Calculated properties

| Formula | Space group | Case | Functional | Remark | Result |
|---|---|---|---|---|---|
| AlN:Li,V (16.7 and 16.7 cat%, respectively), layered hexagonal structure with the layers fixed flat | - | σ = 0, single SQS configuration, Al32Li8V8N48 | DFT (r2SCAN) | not checked against measurements; a structure wasn't relaxed in its final electronic state; a structure has almost no gap, so the k-mesh may be too coarse; an electronic state is unsure; sensitive to the k-mesh or electronic state | energy relative to the wurtzite phase 39.1 meV per formula unit |
| 4H-SiC | - | iridium substituting for carbon, substitutional site 2a, coordination number 4 with Si ligands, mean bond length at the site 1.89 Å | hybrid DFT (HSE06) | a charge may not be stable | no-phonon line energy for hole trapping by the defect in charge state 0 2.53 eV; reorganization energy for hole capture by the q = 0 defect 0.89 eV; mean phonon energy ħω for hole capture at q = 0 49 meV; crossing-point barrier for nonradiative multiphonon hole capture by the center in charge state 0 0.76 eV; luminescence band maximum for radiative capture of a hole by the defect with charge 0 1.64 eV; emission bandwidth at room temperature for hole capture by a center of charge 0 0.57 eV |
| amorphous InGaZnO4 generated with a cooling rate of 3 K/ps | - | Ga atom (bonded to 4 O; 3.36 Å from the defect) at an O vacancy (charge +2; the missing O was bonded to 1 In, 1 Ga and 2 Zn; nearest metals Zn at 2.1 Å, Zn at 2.2 Å, Ga at 2.2 Å, In at 2.3 Å and Ga at 2.9 Å) | LAK on r2SCAN geometries | such values missed their lab check; a learned potential made the glass | gallium-71 quadrupolar coupling C_Q -21.4 MHz |
| CH3NH2* on tetragonal MoSi2(110) (Mo/Si termination) | - | - | rev-vdW-DF2 | - | d_min(N–Mo), adsorbate N to surface Mo 2.33 Å; C–H bond distance in the adsorbate 1.10 Å; C–N bond distance in the adsorbate 1.48 Å; N–H bond distance in the adsorbate 1.02 Å |
| α-Al2O3 | R-3c | native oxygen interstitial, charge -1, spin 1/2, about C2 symmetry, nucleus: Al with 6 O at 1.86 to 1.99 Å, 2.78 Å from the atom with the most spin, mean of 2 alike | PBEsol on HSE06 geometries | this charge is never the stable one; the isotropic part lacks core polarization | isotropic ²⁷Al HFCC -0.56 MHz; axial part b of the aluminum-27 hyperfine interaction (A∥ = A_iso + 2b) 0.52 MHz |
| [SbF2(OH)4]⁻(aq) | - | octahedral coordination, spin singlet | B3LYP-D4/C-PCM with no outer waters | - | O–H bond length of the H with the most positive partial charge 0.972 Å; zero point energy E_ZP 148.1 kJ mol⁻¹; number of atoms coordinated to Sb 6 |
| 2×1-reconstructed Si(001), otherwise H-terminated | - | reaction Cl* + H* → HCl(g) (recombinative desorption; both atoms leave one Si atom) with both atoms from the first of two neighbouring top atoms that aren't dimerised (SiH-Cl and GeH-H), periodic surface cell, 2.36 nm² | HSE06-D3(BJ)//r2SCAN+rVV10 | r2SCAN+rVV10 missed its lab check on barriers | E_act 2.69 eV; activation energy of the reverse reaction starting from the adsorbed products 0.66 eV |
| solid V(acac)2O | - | P-1 phase, molecular solid, 2 formula units in each primitive cell | r2SCAN+rVV10//rev-vdW-DF2 | the same calculation in rev-vdW-DF2 missed its lab check on differences between like compounds | static-lattice sublimation energy 153.9 kJ mol⁻¹; Δ_subH at 298 K 148.6 kJ mol⁻¹ |
| V_O–S complex near the a-Al2O3/a-InGaZnO4 interface | - | a-Al2O3 side of interface 1, d = 5.1 Å | DFT (r2SCAN) | one site in one model; a nearby site is lower; a lower state of another sort isn't counted; a lower structure may be missing; not checked against measurements | energy released on binding a free S atom, with the defect in charge state +2 both before and after 2.06 eV; S binding energy with E_F at midgap of a-InGaZnO4 (free-atom reference, positive = bound) 2.06 eV; binding energy with respect to atomic S (positive = exothermic binding) at E_F = E_C of amorphous InGaZnO4 3.16 eV |
| (110) RuAl with 9.0 F nm⁻² on its terrace | - | etch step *AlF + *F → AlF2(g) (the Al is an adatom, and takes F from the terrace), 1.00 nm^2 surface supercell | RPBE//r2SCAN+rVV10 | not checked against measurements; its electronic state is in doubt; r2SCAN+rVV10's magnetism here may be an artefact; the open-shell product is less sure | effective activation energy E_a,eff (largest uphill climb from any state to a later one, desorption included) 2.12 eV |
| hexagonal ZnO (P63mc) with Mg substituting for 6.25% of the Zn atoms (2.6×10²¹ cm⁻³) | - | periodic charge-neutral doping, pristine r2SCAN lattice constants | DFT (r2SCAN) | not checked against measurements | average relative change in lattice parameter for an unconstrained cell -0.024 %; fractional change in the c lattice constant if the supercell were relaxed -0.144 %; eigenstrain perpendicular to the c axis 0.035 %; linear lattice dilation per unit dopant density -0.09 Å3; calculated band gap change due to dopant-induced lattice strain alone 0.003 eV |
| densified amorphous SiO2 network | - | one NO molecule, at the bottleneck of one simulation cell, in a ring of 8 Si and 8 O, centered 2.05 Å from the nearest atom of the unperturbed glass, shortest O–O contact 2.46 Å | r2SCAN on r2SCAN+rVV10 geometries | not checked against measurements; the glass is a bond-switching model; the search can miss sites where the gas takes an electron or reacts | E_a for permeation (highest transition state on the easiest route through the glass vs. the free gas) 1.86 eV; energy barrier for diffusion along the easiest path through the glass (highest point minus lowest-energy site) 1.75 eV |
| gas-phase reaction Ti(OMe)4(OMe2) → Ti(OMe)4 + Me2O | - | - | PBE0-D3(BJ) | - | Ti-O bond length to the leaving ligand in the reactant 2.376 Å; summed Wiberg-Mayer bond order to the departing ligand 0.15; relaxed stretching force constant of the bond being broken 31 N/m; net Bader charge on the leaving group in the reactant 0.03 e; unrelaxed electronic dissociation energy 65 kJ mol⁻¹ |
| (2×2)-O_fcc/Ir(111) at θ_O = 0.25 | - | N atom (bonded to 2 C and Hf; N-C 1.45 Å, N-Hf 2.09 Å) of intact adsorbed HfCp(NMe2)3, θ = 0.98 nm⁻² | RPBE ΔSCF on r2SCAN+rVV10 geometries | its lab check passed, but had no case like this; the hole is probably overscreened in this small cell; a charge-transfer final state, so the main line may lie higher | N 1s binding energy (referenced to the Fermi level, calibrated to one measured line) 397.38 eV |
| Co | P63/mmc | Ag on Co's site at the prismatic ⟨a⟩ edge dislocation, Burgers vector 1/3⟨11-20⟩, line along [0001], glide plane (1-100), one defect per 8.2 Å of line | r2SCAN on RPBE geometries | this method missed its lab check in other metals; this method wrongly puts fcc cobalt below hcp | binding energy to the dislocation (positive = attractive) 1.52 eV |
| Hf0.5Zr0.5O2:Mg (Pca2₁, 3.12% cation-site substitution, 1.56% of O sites vacant for charge balance) | - | (111) film, in-plane biaxial strain +1%, a single quasi-random Zr16Hf15MgO63 configuration | r2SCAN+rVV10 | - | effective number of nearest neighbors of Mg 5.4; average bond distance of Mg to its bonded neighbors 2.113 Å; effective number of nearest neighbors of Hf 6.7; average bond distance of Hf to its bonded neighbors 2.134 Å; effective number of nearest neighbors of Zr 6.6; average bond distance of Zr to its bonded neighbors 2.148 Å |
| dimerized Si0.5Ge0.5(100)-(2×1) with all dimer atoms singly capped by hydrogen | - | etch step (*GeH)(*Si)2SiF + HF(g) → (*GeH)(*Si)SiF2 + *SiH (HF breaking the Si-Si back bond), scission of the 2.36 Å bond at the Si center initially coordinated by one F (1.62 Å), two Si (2.35, 2.36 Å) and one Ge (2.46 Å), 1.22 nm² cell | transition-state theory on rev-vdW-DF2//r2SCAN+rVV10 | r2SCAN+rVV10 missed its lab check on barriers; one random arrangement of the alloy | log10 of the elementary-step rate per free surface site in s⁻¹ from the gas at p = 1 Torr and T = 25 °C -14.2; log10 of the elementary-step rate per free surface site in s⁻¹ from the gas at p = 1 Torr and T = 250 °C -6.8; log10 of the elementary-step rate per free surface site in s⁻¹ from the gas at p = 1 Torr and T = 600 °C -2.7; base-10 logarithm of the first-order rate constant in s⁻¹ for reaction of the adsorbed reactant at 25 °C -9.9; base-10 logarithm of the first-order rate constant in s⁻¹ for reaction of the adsorbed reactant at 250 °C -0.3; base-10 logarithm of the first-order rate constant in s⁻¹ for reaction of the adsorbed reactant at 600 °C 4.8 |
| monoclinic ZrO2 | P21/c | interstitial H, net spin 0 μB at charge +1 and 1 μB at charge 0 | hybrid DFT (HSE06) | one charge is never the lowest (negative U); from an extrapolated curve; such barriers missed their lab check, and real ones can be far lower | classical thermal barrier for electron capture from the 1D configuration-coordinate model, starting charge state +1 0.07 eV; ΔE_b for e⁻ capture (Marcus), initial charge state +1 0.09 eV |
| bare W(110) | - | MoCl5 adsorbed on a full inhibitor layer of bis(dimethylamino)dimethylsilane (bound by SiMe2(NMe2)2 → SiC4H12N* + C2H6N*; 1.3 per nm²), less one molecule per cell,, 1.48 nm² cell | transition-state theory on rev-vdW-DF2//r2SCAN+rVV10 | not checked against measurements; with estimated vibrations | Arrhenius activation energy of molecular desorption at 400 °C 6.00 eV; log10[k_des,mol (s⁻¹)] at 250 °C -39.1; log10[k_des,mol (s⁻¹)] at 400 °C -26.2; log10[k_des,mol (s⁻¹)] at 550 °C -18.1 |
| the reaction Ru(CH2CHCHCH2)(CO)3(g) + 3/4 CH3CH2OH(g) → Ru(s) + 1/4 CH2CHCHCH2(g) + 3/4 CH3CHO(g) + 3 CH2CO(g) | - | - | CCSD(T) with measured sublimation enthalpies | - | heat of reaction at 298 K (ΔH) 3.54 eV |
| solid Mo(C8H12Ge)(CO)3 (C8H12Ge has SMILES [CH2-][Ge]([CH3])([CH3])[c]1cc[cH-]c1) | - | P-1 phase, molecular solid, 4 formula units in each primitive cell | rev-vdW-DF2 | - | calculated density 1.925 g/cc |
| reaction Si(OH)3-OGa(OH)2(H2O) + H2O (aqueous Si–O cleavage, Ga silicate cluster model) | - | pure water, 3 explicit water molecules added, associative alternative to the lowest pathway identified | ωB97M-V/SMD//B3LYP-D4 | this method missed its lab check; the metal has fewer neighbors than in many solids, so may react far more easily than its film; the metal may hold too few waters; forms with a further bridge, which can be much lower, were left out | Gibbs free energy of activation ΔG‡ at 25 °C for the greatest climb from the reactants or any previously reached minimum 77.9 kJ mol⁻¹ |
| gas-phase reaction AlH2(MeCp) → AlH + MeCpH | - | MeCpH: 1-methylcyclopentadiene | transition-state theory on CCSD(T)//PBE0-D3(BJ) with Lindemann falloff | the same calculation in ωB97M-V missed its lab check on main-group rates; a bond opens before this saddle, over an unknown barrier | log10 of an upper bound on the rate constant in s⁻¹ at 300 °C, in 100 Pa of N2 -6.6 |
| polar orthorhombic (Pca21) ZrO2 with Al on 3.12% of the cation sites and F on 1.56% of the anion sites | - | stress-free, one quasi-random Zr31AlO63F cell, single domain, axis 1 the long one and 3 along the polarization as counted from fluorite | DFT (LDA) | not checked against measurements | piezoelectric strain coefficient d33 -3.2 pm/V; piezoelectric strain coefficient d31 -1.4 pm/V; piezoelectric strain coefficient d32 -2.9 pm/V; piezoelectric strain coefficient d15 -2.6 pm/V; piezoelectric strain coefficient d24 9.1 pm/V; clamped-film piezoelectric coefficient d33,f along c -4.74 pm/V |